Crystal & Symmetry & Theory & rms displacement u$_{rms}$ of Ag along [100] at T = 298 K [Å] & Root mean square displacement (RMSD) of Ag along the crystallographic b axis at 298 K [Å] & Square root of the c-axis mean-square displacement (MSD) of Ag at 298 K [Å] & rms displacement u$_{rms}$ of Sc along [100] at T = 298 K [Å] & Root mean square displacement (RMSD) of Sc along the crystallographic b axis at 298 K [Å] & Square root of the c-axis mean-square displacement (MSD) of Sc at 298 K [Å] \\
\hline
V$_2$ScAgO$_7$ & C2 & DFT-r2SCAN & 0.220 & 0.115 & 0.252 & 0.084 & 0.082 & 0.077 \\